At the HISS level, P on Si's site with added H near the SiO<sub>2</sub>/Si(001) interface, model 3 (0.3 Å into the Si from interface 1) (remark: one site in one model; shallow levels aren't counted; the passivant doesn't stay bonded at the defect) shows an equilibrium charge state for any Fermi level position in the Si gap of 0.00 e.